Computed values

BN (F-43m), recoiling B atom, bonded to 4 N, 184-atom cell at 0 K, kicked along [-1 0.15 0.55], 46° from pointing at a bonded neighbour, on a line that passes 0.7 Å from the N atom 2.9 Å ahead, one trajectory after a recoil of 97.2 eV
functional: r2SCAN molecular dynamics
recoil atom kinetic energy after 258.46 fs: 0.06 eV